DFT results

r²SCAN run on InHgNb6 in I4/mmm finished: ρ_calc = 9.70 g/cm3, energy above the convex hull of competing phases = 28 meV/atom, electronic DOS g(EF) = 0.61 per eV per atom
r²SCAN run on Ag2Sr in Fd-3m finished: ρ_calc = 6.90 g/cm3, energy of cohesion = 2.70 eV/atom, electronic DOS g(EF) = 0.606 per eV per atom
r²SCAN run on Hf2Si2SeS in P4mm finished: ρ_calc = 8.28 g/cm3, energy above the convex hull of competing phases = 13 meV/atom, energy of cohesion = 5.76 eV/atom, electronic DOS g(EF) = 0.09 per eV per atom
r2SCAN+rVV10 run on HfCsIO6 in P4_122 finished: ρ_calc = 6.22 g/cm3, energy above the convex hull of competing phases = 38 meV/atom, energy of cohesion = 4.75 eV/atom